According to r2SCAN meta-GGA, LaCuGa2Al4 (space group P4/mmm, #123) (on the lattice of LaAuGa2Al4) has a resistivity from phonons at 300 K (in the basal plane) of 22.01 μΩ cm, a resistivity from phonons at 300 K (along c) of 31.94 μΩ cm, an electron-phonon coupling constant λ of 0.317 and an electrons' mean free path at 300 K of 10.77 nm.
According to DFT (PBEsol), TaW2Ga (space group P4/mmm) (on the lattice of TaV2Ga) has a resistivity from phonons at 300 K (in the basal plane) of 33.49 μΩ cm, a resistivity from phonons at 300 K (along c) of 13.93 μΩ cm, an electron-phonon coupling constant λ of 0.505 and an electrons' mean free path at 300 K of 4.668 nm.